Calculated properties

| Crystal | Symmetry | Case | Theory | Result |
|---|---|---|---|---|
| MgCu4Sn-type MgLuNi4 | - | - | PBEsol+SOC | density of states within about 0.2 eV of the Fermi level 0.862 states/eV per atom |
| LiPd2In | #225 | on the lattice of ZrPd2In | WC | density of states within about 0.2 eV of the Fermi level 0.461 states/eV per atom; mean Fermi velocity 7.056 10⁵ m/s |